Calculated properties

## CrRuRh2InAs12 (P-1), interstitial H
r²SCAN results
binding energy of one added H atom: -0.57 eV
volume that one added H atom takes up: 2.9 Å³
change of the cell's net moment with one H atom added: -0.72 μB

## hexagonal Pd3AgSn4 (P63/mmc, No. 194), H_{i}
r²SCAN results
binding energy of one added H atom: -0.54 eV
volume that one added H atom takes up: 0.7 Å³
change of the cell's net moment with one H atom added: 0.00 μB

## trigonal CaLa3Ni4 (P3m1, No. 156), H_{i}
r²SCAN results
binding energy of one added H atom: 0.91 eV
volume that one added H atom takes up: -0.4 Å³
change of the cell's net moment with one H atom added: -0.21 μB

## tetragonal CrTi2VN4 (I-4m2, No. 119), H_{i}
r²SCAN results
binding energy of one added H atom: -2.28 eV
volume that one added H atom takes up: 4.6 Å³
change of the cell's net moment with one H atom added: 0.14 μB